According to GGA-PBEsol, LaAlO3 (Imma) has a static ε_r (at 0 K) of 27.
According to r2SCAN+rVV10 with PBEsol's Born charges and ε∞, Sr2SnO4 (P42/ncm) has a static ε_r (at 0 K) of 15.
According to r2SCAN+rVV10 with PBEsol's Born charges and ε∞, CaO has a static ε_r (at 0 K) of 14.
According to DFT-LDA, YScO3 (Pnma) has a static ε_r (at 0 K) of 25.
At the DFT-LDA level, Ruddlesden–Popper Ba3O7Sn2 shows a static ε_r (at 0 K) of 19.
According to r2SCAN+rVV10 with PBEsol's Born charges and ε∞, AlNdO3 (R-3c, #167) (remark: functionals give different space groups) has a static ε_r (at 0 K) of 23.
According to DFT-LDA, perovskite CaO3Sn has a static ε_r (at 0 K) of 17.
At the GGA-PBEsol level, MgO (remark: this method missed its lab check; r2SCAN+rVV10 misses the rise in permittivity seen in real (Be,Mg)O films) shows a static ε_r (at 0 K) of 10.